monoclinic caustic soda (P21/m), -1.5% uniaxial strain along [010] | PBEsol | calculated E_g (direct) 2.940 eV